r²SCAN+rVV10 run on vacancy-ordered double perovskite cesium hexabromotellurate(IV) (Fm-3m, No. 225) finished: mean Bader charge on cesium atoms = 0.86 e, mean Bader charge on tellurium atoms = 1.42 e, mean Bader charge on bromine atoms = -0.52 e
r²SCAN+rVV10 run on orthorhombic LaBi₃ (Cmcm, No. 63) finished: mean Bader charge on lanthanum atoms = 1.39 e, mean Bader charge on bismuth atoms = -0.46 e
r²SCAN+rVV10 run on monoclinic Rb₃Ce₂ThSe₆ (C2/m, No. 12) finished: mean Bader charge on rubidium atoms = 0.78 e, mean Bader charge on cerium atoms = 1.73 e, mean Bader charge on thorium atoms = 2.18 e, mean Bader charge on selenium atoms = -1.33 e
r²SCAN+rVV10 run on triclinic Nb₂F₁₃ (P-1, No. 2) finished: mean Bader charge on niobium atoms = 3.12 e, mean Bader charge on fluorine atoms = -0.48 e
r²SCAN+rVV10 run on monoclinic Rb₂PdHBr₆ (C2/m, No. 12) finished: mean Bader charge on rubidium atoms = 0.86 e, mean Bader charge on palladium atoms = 0.62 e, mean Bader charge on hydrogen atoms = 0.21 e, mean Bader charge on bromine atoms = -0.43 e
r2SCAN run on tetragonal terbium oxide telluride (Tb₂O₂Te) (I4/mmm, No. 139) finished: mean Bader charge on terbium atoms = 2.07 e, mean Bader charge on oxygen atoms = -1.40 e, mean Bader charge on tellurium atoms = -1.35 e
r²SCAN+rVV10 run on rhombohedral CrZr₃S₈ (R-3m, No. 166) finished: mean Bader charge on chromium atoms = 1.42 e, mean Bader charge on zirconium atoms = 2.17 e, mean Bader charge on sulfur atoms = -0.99 e
r2SCAN run on monoclinic Sc₅Zn (C2/m, No. 12) finished: mean Bader charge on zinc atoms = -2.13 e
r2SCAN run on orthorhombic BaCu₆Ge₂S₈ (Pbcm, No. 57) finished: mean Bader charge on barium atoms = 1.50 e, mean Bader charge on copper atoms = 0.50 e, mean Bader charge on germanium atoms = 1.35 e, mean Bader charge on sulfur atoms = -0.90 e
r2SCAN run on orthorhombic Pd₈AgSn₂ (Immm, No. 71) finished: mean Bader charge on palladium atoms = -0.23 e, mean Bader charge on silver atoms = 0.11 e, mean Bader charge on tin atoms = 0.87 e
r2SCAN run on Ca10V6O25 (P-6) finished: mean Bader charge on calcium atoms = 1.63 e, mean Bader charge on vanadium atoms = 2.23 e, mean Bader charge on oxygen atoms = -1.19 e
r2SCAN run on Y6O5F8 (P1) finished: mean Bader charge on yttrium atoms = 2.31 e, mean Bader charge on oxygen atoms = -1.43 e, mean Bader charge on fluorine atoms = -0.84 e
r2SCAN run on TiGeSb (P4/nmm) finished: mean Bader charge on titanium atoms = 1.29 e, mean Bader charge on germanium atoms = -0.57 e, mean Bader charge on antimony atoms = -0.72 e
r2SCAN run on orthorhombic Sr₃C₃H₂ (Cmcm, No. 63) finished: mean Bader charge on strontium atoms = 1.47 e, mean Bader charge on carbon atoms = -0.94 e, mean Bader charge on hydrogen atoms = -0.79 e
r2SCAN run on Sr2Be2SnO6 (R-3m) finished: mean Bader charge on strontium atoms = 1.63 e, mean Bader charge on beryllium atoms = 1.74 e, mean Bader charge on tin atoms = 2.60 e, mean Bader charge on oxygen atoms = -1.56 e
r²SCAN+rVV10 run on rhombohedral Ni₂Te₃ (R-3m, No. 166) finished: mean Bader charge on nickel atoms = 0.03 e, mean Bader charge on tellurium atoms = -0.02 e